With LDA, we obtain for GaSbTe₃ in R3m a volume of 28.4 Å3/atom. With PBEsol, we obtain for SrSc₂HfO₆ in P4/mmm a volume of 12.4 Å3/atom. With r2SCAN+D3(BJ), we obtain for SnZnO₂ in Pm (at a pressure of 16 GPa) a volume of 12.3 Å3/atom. Calculations on BaYbPBr in R3m with PBE yield a volume of 32.1 Å3/atom. Calculations on TiSiC₂ in P3m1 (biaxial ε_∥ = +1%, (0001) plane) with PBE yield a volume of 11.9 Å3/atom. With rigid-ion Morse (force field), we obtain for Mg2ZnO3 in I4/mmm (+0.75% biaxial strain in the (001) plane) a volume of 9.5 Å3/atom. With PET-MAD-S 1.6 (machine-learned potential), we obtain for Lu₆ZnSnC₂ in P4/mmm a volume of 20.7 Å3/atom. Calculations on WTeMo₂O₁₂ in P4 (biaxial ε_∥ = -1.5%, (100) plane) with r²SCAN yield a volume of 12.9 Å3/atom. Calculations on BaSrZr₂O₆ in Fm3̄m with PBE yield a volume of 14.8 Å3/atom. With MACE-MPA-0 (machine-learned potential), we obtain for RhAgCd4 in I4/mmm a volume of 23.2 Å3/atom. With PBEsol, we obtain for SnGeO4 in Pnc2 (+3% biaxial strain in the (001) plane) a volume of 11.0 Å3/atom. With SevenNet-0 (machine-learned potential), we obtain for HfVO4 in Pc a volume of 11.0 Å3/atom. Calculations on Ba₂CaTi₃O₉ in P4/mmm (biaxial ε_∥ = +1%, (001) plane) with SevenNet-0 (machine-learned potential) yield a volume of 12.8 Å3/atom. Calculations on HfNb₃O₈ in Immm (biaxial ε_∥ = -1%, (001) plane) with PBE yield a volume of 12.0 Å3/atom. With PW91, we obtain for Mg2AsCl in R3m (+2.25% uniaxial strain along [0001]) a volume of 27.8 Å3/atom. Calculations on Mo₂SSe₂Te in P3m1 with r2SCAN+D3(BJ) yield a volume of 20.9 Å3/atom.